Q: What does HSE06 hybrid DFT give for the Si DB (back-bond neighbors: 1 Ge, 1 O, 1 Si) near the SiO2/strained Si0.5Ge0.5(001) interface (in-plane lattice constant of Si) (0.7 Å into the Si0.5Ge0.5 from interface 2, total charge -1, reaction: Si-H → bare Si + H in a nearby bond) (remark: one path at one site in one model; more than one step, with one saddle converged; this method missed its lab check)?
A: The energy of the transition state relative to the neutral passivated site alone and an electron at the conduction edge of Si0.5Ge0.5 is 3.01 eV.